Calculated properties

Q: What does binary-encounter-Bethe (BEB) theory on Hartree-Fock orbitals with an ωB97M-V threshold give for gaseous Ge(Me-amd)2 (name: bis(N,N'-dimethylacetamidinato)germanium) (remark: not checked against measurements)?
A: The total electron-impact ionization cross section at 8 eV is 0.273 Å², the total electron-impact ionization cross section at 10 eV is 1.43 Å², the total electron-impact ionization cross section at 12 eV is 2.79 Å², the total electron-impact ionization cross section at 15 eV is 5.42 Å², the total electron-impact ionization cross section at 20 eV is 11.9 Å² and the total electron-impact ionization cross section at 30 eV is 21.9 Å².

Q: What does r2SCAN meta-GGA give for an O atom (bonded to 3 In and 1 Ga; 3.75 Å from the defect) at an O vacancy holding one H (charge -1; as H on metal; the missing O was bonded to 3 In and 1 Ga; nearest metals In at 1.9 Å, Ga at 2.1 Å, In at 2.1 Å, In at 2.6 Å and In at 3.3 Å) in amorphous In-Ga-O with In:Ga = 2:1 (remark: not checked against measurements; a learned potential made the glass; the structure isn't a minimum in HSE06; it may ionize in a larger cell; metals trap two of the electrons, and in HSE06 such forms are almost never as stable as charge +1; without the cell's charged background, about 0.2 eV higher per unit of positive charge; with the core hole its sign may differ)?
A: The O 1s XPS binding energy shift (initial-state approximation) referenced to the mean of all O sites in the defect-free film is 0.15 eV and the initial-state O 1s core-level shift (CLS) from the same atom's binding energy in the pristine structure is -0.18 eV.

Q: What does r2SCAN ΔSCF on r2SCAN+rVV10 geometries give for a C atom (in C6H15NSi; bonded to 3 H and C; one of 4 alike) of reacted SiH3(NiPr2) (split into C6H15NSi (on Co) and 2 × H (on Co)) on clean Co(0001) (adsorption density 1.19 nm⁻²) (remark: not checked against measurements; other products may be lower; the hole is probably overscreened in this small cell; a charge-transfer final state, so the main line may lie higher)?
A: The work-function-corrected C 1s BE shift (adsorbate-free surface Φ added) relative to C bonded to 3 H and C in gas-phase SiH<sub>3</sub>(NiPr<sub>2</sub>) is 0.03 eV.

Task: estimate the ωB97M-V/SMD//B3LYP-D4 result for the first TS in the aqueous-phase, NH<sub>3</sub>-promoted hydrolysis of the Si-N bond of silicon nitride modeled as the cluster Si(NH<sub>2</sub>)F<sub>2</sub>-N(SiH<sub>3</sub>)<sub>2</sub> (3 further explicit waters, etchant at 1 mol/L, associative path; at this point: Si-O forms).
Answer: Si(central)–N(leaving) Wiberg index 0.80, IAO partial charge of the central Si 1.94 e and net atomic charge of the leaving N from IAO population analysis -1.34 e

Task: estimate the DD-r2SCAN result for a missing Ga atom neighboring a S-on-O substitution in beta-gallium oxide (with the Ga site 4-coordinated by O (⟨d⟩ = 1.84 Å) and the O site 3-coordinated by Ga (⟨d⟩ = 1.91 Å), net spin moment 0 μ_B at q = -1, 1 μ_B at q = -2, q = -1 metastable) (remark: the same atoms are lower as another defect; a lower electronic state was found; one charge is never the lowest (negative U); such values missed their lab check).
Answer: relaxation energy in charge state -1, from the equilibrium geometry of charge state -2 2.41 eV

Q: What does r2SCAN+rVV10 give for a C atom (bonded to O and 2 Co) of intact adsorbed dicobalt hexacarbonyl tert-butylacetylene on bare Ge(100) in the p(2×2) buckled-dimer reconstruction (adsorption density 0.78 nm⁻²) (remark: partly dissociated, with a bond stretched by over 18%)?
A: The interatomic distance between bonded C and O atoms is 1.16 angstrom, the shortest C–Co bond is 1.87 angstrom, the maximum bond distance r<sub>max</sub>(C–Co) is 2.03 angstrom and the vertical position with respect to the top non-H surface atom prior to adsorption is 3.9 angstrom.

Task: estimate the r2SCAN+rVV10//rev-vdW-DF2 result for N–O bond cleavage in adsorbed NO, leaving N* and O*, on Ni<sub>2</sub>Al<sub>3</sub>(10-11) with Al termination (remark: the same calculation in rev-vdW-DF2 missed its lab check).
Answer: activation energy from the adsorbed reactant 0.10 eV

Q: What does HSE06 hybrid DFT give for H at an interstitial site in amorphous In-Al oxide (In:Al = 2:1 at. ratio) (averaged over sites) (remark: a learned potential made the glass; not checked against measurements)?
A: The lowest single-step proton hopping barrier between O atoms, charge state +1 is 0.69 eV.

Q: What does ωB97M-V/SMD//B3LYP-D4 with no outer waters and a literature proton hydration energy give for [Cu(C<sub>6</sub>H<sub>15</sub>NO<sub>3</sub>)(H<sub>2</sub>O)]²⁺(aq) + e⁻ ⇌ [Cu(C<sub>6</sub>H<sub>15</sub>NO<sub>3</sub>)(H<sub>2</sub>O)]⁺(aq) (ligand, in any protonation state: triethanolamine) (remark: this method missed its lab check; the method's mean absolute error on like measurements is 0.49 V; a structure keeps a stray imaginary mode)?
A: The E°_red (vs. SHE) is 0.37 V.

Task: estimate the r2SCAN on HSE06 geometries result for a Ta-on-Hf substitution neighboring a Sr-on-Hf substitution in HZO (HfZrO<sub>4</sub>) (#7) (polar orthorhombic phase, Hf and Zr in alternate (001) planes, charge -2, spin 1/2, about C1 symmetry, nucleus: Zr with 7 O at 2.07 to 2.23 Å, 3.44 Å from the atom with the most spin) (remark: hardly checked against measurements for such a metal; the isotropic part is numerically unsure by about 3 MHz; the isotropic part lacks core polarization; in a test radical the isotropic part was over 25% off the all-electron value).
Answer: ⁹¹Zr Fermi contact term A<sub>iso</sub> -7.98 MHz

Q: What does r2SCAN meta-GGA give for a Ge-on-Nb substitution in tetragonal Nb<sub>4</sub>N<sub>3</sub> (#139) (lowest-energy inequivalent site) (remark: not checked against measurements)?
A: The Ge impurity formation energy, referenced to bulk Ge and bulk Nb is 3.02 eV.

Q: What does LC-ωPBE-D3(BJ)/SMD//B3LYP-D4 give for Si–Si backbond rupture by NH<sub>2</sub>O⁻ in an aqueous medium at a Si(111) site modeled as a SiF-Si corner of a Si10 cage with H termination (3 additional explicit water molecules, 1 M etchant, associative pathway, not the lowest path found) (remark: this method missed its lab check; rough, as a constrained structure stands in for a saddle)?
A: The ΔG‡ at 25 °C (maximum rise in G from the reactants or any prior minimum) is 55.6 kJ/mol.